Calculated properties

r²SCAN run on Sr5Ag3 in I4/mcm finished: unscreened plasma frequency = 2.37 eV, v_F,rms = 3.54 ×10⁵ m/s, interconnect figure of merit ρλ = 33.1 ×10⁻¹⁶ Ω m², lowest free-carrier plasma energy = 2.25 eV, plasma frequency along the direction where it is highest = 2.42 eV, product of bulk resistivity and mean free path (ρ_0λ) along the optimal axis = 31.6 ×10⁻¹⁶ Ω m²
r²SCAN run on La6NiIr2 in P21/c finished: unscreened plasma frequency = 1.98 eV, v_F,rms = 2.12 ×10⁵ m/s, interconnect figure of merit ρλ = 28.8 ×10⁻¹⁶ Ω m², lowest free-carrier plasma energy = 1.82 eV, plasma frequency along the direction where it is highest = 2.09 eV, product of bulk resistivity and mean free path (ρ_0λ) along the optimal axis = 25.7 ×10⁻¹⁶ Ω m²
r²SCAN run on Mg3Cu8In in R3m finished: unscreened plasma frequency = 6.21 eV, v_F,rms = 7.25 ×10⁵ m/s, interconnect figure of merit ρλ = 10.5 ×10⁻¹⁶ Ω m², lowest free-carrier plasma energy = 5.97 eV, plasma frequency along the direction where it is highest = 6.67 eV, product of bulk resistivity and mean free path (ρ_0λ) along the optimal axis = 9.10 ×10⁻¹⁶ Ω m²
r2SCAN+rVV10 run on CmAs in Fm-3m finished: unscreened plasma frequency = 2.09 eV, v_F,rms = 7.13 ×10⁵ m/s, interconnect figure of merit ρλ = 84.7 ×10⁻¹⁶ Ω m², transport spin polarisation = 95 %
r²SCAN run on Mg2ZnSi in Amm2 finished: unscreened plasma frequency = 5.83 eV, v_F,rms = 9.86 ×10⁵ m/s, interconnect figure of merit ρλ = 14.8 ×10⁻¹⁶ Ω m², lowest free-carrier plasma energy = 4.91 eV, plasma frequency along the direction where it is highest = 6.55 eV, product of bulk resistivity and mean free path (ρ_0λ) along the optimal axis = 11.9 ×10⁻¹⁶ Ω m²
r²SCAN run on MgAg2Au8 in C2/m finished: unscreened plasma frequency = 6.94 eV, v_F,rms = 11.4 ×10⁵ m/s, interconnect figure of merit ρλ = 12.1 ×10⁻¹⁶ Ω m², lowest free-carrier plasma energy = 6.61 eV, plasma frequency along the direction where it is highest = 7.12 eV, product of bulk resistivity and mean free path (ρ_0λ) along the optimal axis = 11.6 ×10⁻¹⁶ Ω m²
r²SCAN run on Cr3C in Pnma finished: unscreened plasma frequency = 2.46 eV, v_F,rms = 1.98 ×10⁵ m/s, interconnect figure of merit ρλ = 17.3 ×10⁻¹⁶ Ω m², lowest free-carrier plasma energy = 2.22 eV, plasma frequency along the direction where it is highest = 2.66 eV, product of bulk resistivity and mean free path (ρ_0λ) along the optimal axis = 15.4 ×10⁻¹⁶ Ω m²
r²SCAN run on BaAlSn in P63/mmc finished: unscreened plasma frequency = 2.53 eV, v_F,rms = 3.75 ×10⁵ m/s, interconnect figure of merit ρλ = 29.7 ×10⁻¹⁶ Ω m², lowest free-carrier plasma energy = 2.25 eV, plasma frequency along the direction where it is highest = 2.67 eV, product of bulk resistivity and mean free path (ρ_0λ) along the optimal axis = 26.3 ×10⁻¹⁶ Ω m²
r²SCAN run on SrCu in Pnma finished: unscreened plasma frequency = 3.77 eV, v_F,rms = 5.36 ×10⁵ m/s, interconnect figure of merit ρλ = 19.6 ×10⁻¹⁶ Ω m², lowest free-carrier plasma energy = 3.18 eV, plasma frequency along the direction where it is highest = 4.18 eV, product of bulk resistivity and mean free path (ρ_0λ) along the optimal axis = 16.0 ×10⁻¹⁶ Ω m²
r²SCAN run on WAl5 in P6322 finished: unscreened plasma frequency = 4.07 eV, v_F,rms = 7.89 ×10⁵ m/s, interconnect figure of merit ρλ = 24.6 ×10⁻¹⁶ Ω m², lowest free-carrier plasma energy = 3.87 eV, plasma frequency along the direction where it is highest = 4.17 eV, product of bulk resistivity and mean free path (ρ_0λ) along the optimal axis = 23.1 ×10⁻¹⁶ Ω m²
r²SCAN run on Co5Rh in Amm2 finished: unscreened plasma frequency = 5.71 eV, v_F,rms = 4.35 ×10⁵ m/s, interconnect figure of merit ρλ = 8.34 ×10⁻¹⁶ Ω m², lowest free-carrier plasma energy = 5.41 eV, plasma frequency along the direction where it is highest = 6.16 eV, product of bulk resistivity and mean free path (ρ_0λ) along the optimal axis = 6.93 ×10⁻¹⁶ Ω m²
r²SCAN run on Sc3RuC4 in C2/m finished: unscreened plasma frequency = 2.68 eV, v_F,rms = 3.80 ×10⁵ m/s, interconnect figure of merit ρλ = 28.4 ×10⁻¹⁶ Ω m², lowest free-carrier plasma energy = 1.77 eV, plasma frequency along the direction where it is highest = 3.73 eV, product of bulk resistivity and mean free path (ρ_0λ) along the optimal axis = 15.2 ×10⁻¹⁶ Ω m²
r²SCAN run on YNi5 in P6/mmm finished: unscreened plasma frequency = 4.39 eV, v_F,rms = 3.68 ×10⁵ m/s, interconnect figure of merit ρλ = 10.6 ×10⁻¹⁶ Ω m², lowest free-carrier plasma energy = 4.17 eV, plasma frequency along the direction where it is highest = 4.81 eV, product of bulk resistivity and mean free path (ρ_0λ) along the optimal axis = 8.57 ×10⁻¹⁶ Ω m²
r2SCAN+rVV10 run on BaPdSb2 in Cmcm finished: unscreened plasma frequency = 3.53 eV, v_F,rms = 6.86 ×10⁵ m/s, interconnect figure of merit ρλ = 28.5 ×10⁻¹⁶ Ω m², lowest free-carrier plasma energy = 2.10 eV, plasma frequency along the direction where it is highest = 4.39 eV, product of bulk resistivity and mean free path (ρ_0λ) along the optimal axis = 19.5 ×10⁻¹⁶ Ω m²
r²SCAN run on SrPt4In in F-43m finished: unscreened plasma frequency = 3.80 eV, v_F,rms = 5.75 ×10⁵ m/s, interconnect figure of merit ρλ = 20.3 ×10⁻¹⁶ Ω m²
r²SCAN run on MnIr4 in I4/m finished: unscreened plasma frequency = 3.89 eV, v_F,rms = 3.18 ×10⁵ m/s, interconnect figure of merit ρλ = 11.5 ×10⁻¹⁶ Ω m², lowest free-carrier plasma energy = 3.75 eV, plasma frequency along the direction where it is highest = 4.14 eV, product of bulk resistivity and mean free path (ρ_0λ) along the optimal axis = 9.68 ×10⁻¹⁶ Ω m²
r²SCAN run on Sc2MgMo in Pmmm finished: unscreened plasma frequency = 3.72 eV, v_F,rms = 3.25 ×10⁵ m/s, interconnect figure of merit ρλ = 12.5 ×10⁻¹⁶ Ω m², lowest free-carrier plasma energy = 3.39 eV, plasma frequency along the direction where it is highest = 4.04 eV, product of bulk resistivity and mean free path (ρ_0λ) along the optimal axis = 10.9 ×10⁻¹⁶ Ω m²
r2SCAN+rVV10 run on V2TeSe3 in Pm finished: unscreened plasma frequency = 2.30 eV, v_F,rms = 3.31 ×10⁵ m/s, interconnect figure of merit ρλ = 35.9 ×10⁻¹⁶ Ω m², lowest free-carrier plasma energy = 1.48 eV, plasma frequency along the direction where it is highest = 3.10 eV, product of bulk resistivity and mean free path (ρ_0λ) along the optimal axis = 22.9 ×10⁻¹⁶ Ω m²
r²SCAN run on Ca2AlGe3 in Pnma finished: unscreened plasma frequency = 2.25 eV, v_F,rms = 4.90 ×10⁵ m/s, interconnect figure of merit ρλ = 51.5 ×10⁻¹⁶ Ω m², lowest free-carrier plasma energy = 0.88 eV, plasma frequency along the direction where it is highest = 3.28 eV, product of bulk resistivity and mean free path (ρ_0λ) along the optimal axis = 24.7 ×10⁻¹⁶ Ω m²
r²SCAN run on BaPtGa3 in I4mm finished: unscreened plasma frequency = 5.11 eV, v_F,rms = 6.86 ×10⁵ m/s, interconnect figure of merit ρλ = 13.6 ×10⁻¹⁶ Ω m², lowest free-carrier plasma energy = 4.08 eV, plasma frequency along the direction where it is highest = 5.56 eV, product of bulk resistivity and mean free path (ρ_0λ) along the optimal axis = 11.4 ×10⁻¹⁶ Ω m²
r²SCAN run on Zr3Zn3C in Fd-3m finished: unscreened plasma frequency = 1.62 eV, v_F,rms = 1.43 ×10⁵ m/s, interconnect figure of merit ρλ = 30.5 ×10⁻¹⁶ Ω m²
r²SCAN run on Ba3Pd4Zn4 in I-43m finished: unscreened plasma frequency = 3.25 eV, v_F,rms = 3.89 ×10⁵ m/s, interconnect figure of merit ρλ = 20.1 ×10⁻¹⁶ Ω m²
r²SCAN run on Mg7PdIn2 in C2/c finished: unscreened plasma frequency = 4.51 eV, v_F,rms = 6.93 ×10⁵ m/s, interconnect figure of merit ρλ = 18.2 ×10⁻¹⁶ Ω m², lowest free-carrier plasma energy = 4.09 eV, plasma frequency along the direction where it is highest = 5.24 eV, product of bulk resistivity and mean free path (ρ_0λ) along the optimal axis = 14.5 ×10⁻¹⁶ Ω m²
r²SCAN run on PtGa5 in I4/mcm finished: unscreened plasma frequency = 4.43 eV, v_F,rms = 10.1 ×10⁵ m/s, interconnect figure of merit ρλ = 26.9 ×10⁻¹⁶ Ω m², lowest free-carrier plasma energy = 2.91 eV, plasma frequency along the direction where it is highest = 6.47 eV, product of bulk resistivity and mean free path (ρ_0λ) along the optimal axis = 13.8 ×10⁻¹⁶ Ω m²
r²SCAN run on Rh3Ir2Pt in P4/mmm finished: unscreened plasma frequency = 7.98 eV, v_F,rms = 5.51 ×10⁵ m/s, interconnect figure of merit ρλ = 4.56 ×10⁻¹⁶ Ω m², lowest free-carrier plasma energy = 7.06 eV, plasma frequency along the direction where it is highest = 8.40 eV, product of bulk resistivity and mean free path (ρ_0λ) along the optimal axis = 4.11 ×10⁻¹⁶ Ω m²
r²SCAN run on AmZnPO in R-3m finished: unscreened plasma frequency = 1.09 eV, v_F,rms = 1.39 ×10⁵ m/s, interconnect figure of merit ρλ = 66.7 ×10⁻¹⁶ Ω m², lowest free-carrier plasma energy = 0.83 eV, plasma frequency along the direction where it is highest = 1.19 eV, product of bulk resistivity and mean free path (ρ_0λ) along the optimal axis = 61.6 ×10⁻¹⁶ Ω m²
r²SCAN run on La2PtGe3 in Fmmm finished: unscreened plasma frequency = 2.86 eV, v_F,rms = 3.72 ×10⁵ m/s, interconnect figure of merit ρλ = 23.6 ×10⁻¹⁶ Ω m², lowest free-carrier plasma energy = 2.68 eV, plasma frequency along the direction where it is highest = 2.98 eV, product of bulk resistivity and mean free path (ρ_0λ) along the optimal axis = 21.7 ×10⁻¹⁶ Ω m²
r²SCAN run on La2FePdSi4 in Amm2 finished: unscreened plasma frequency = 2.16 eV, v_F,rms = 2.38 ×10⁵ m/s, interconnect figure of merit ρλ = 27.6 ×10⁻¹⁶ Ω m², lowest free-carrier plasma energy = 1.91 eV, plasma frequency along the direction where it is highest = 2.43 eV, product of bulk resistivity and mean free path (ρ_0λ) along the optimal axis = 24.0 ×10⁻¹⁶ Ω m²
r2SCAN+rVV10 run on SbAs2P in Pm finished: unscreened plasma frequency = 1.45 eV, v_F,rms = 4.52 ×10⁵ m/s, interconnect figure of merit ρλ = 112 ×10⁻¹⁶ Ω m², lowest free-carrier plasma energy = 0.96 eV, plasma frequency along the direction where it is highest = 1.79 eV, product of bulk resistivity and mean free path (ρ_0λ) along the optimal axis = 78.7 ×10⁻¹⁶ Ω m²
r²SCAN run on Mg2Ni2Ge3 in C2/m finished: unscreened plasma frequency = 5.41 eV, v_F,rms = 7.10 ×10⁵ m/s, interconnect figure of merit ρλ = 12.7 ×10⁻¹⁶ Ω m², lowest free-carrier plasma energy = 5.33 eV, plasma frequency along the direction where it is highest = 5.50 eV, product of bulk resistivity and mean free path (ρ_0λ) along the optimal axis = 12.1 ×10⁻¹⁶ Ω m²
r2SCAN+rVV10 run on La4GeBiTe2 in P2/m finished: unscreened plasma frequency = 3.08 eV, v_F,rms = 6.43 ×10⁵ m/s, interconnect figure of merit ρλ = 33.6 ×10⁻¹⁶ Ω m², lowest free-carrier plasma energy = 2.99 eV, plasma frequency along the direction where it is highest = 3.15 eV, product of bulk resistivity and mean free path (ρ_0λ) along the optimal axis = 32.7 ×10⁻¹⁶ Ω m²
r²SCAN run on Hf2Ga5 in P4/mbm finished: unscreened plasma frequency = 3.14 eV, v_F,rms = 3.20 ×10⁵ m/s, interconnect figure of merit ρλ = 19.2 ×10⁻¹⁶ Ω m², lowest free-carrier plasma energy = 2.56 eV, plasma frequency along the direction where it is highest = 4.05 eV, product of bulk resistivity and mean free path (ρ_0λ) along the optimal axis = 12.9 ×10⁻¹⁶ Ω m²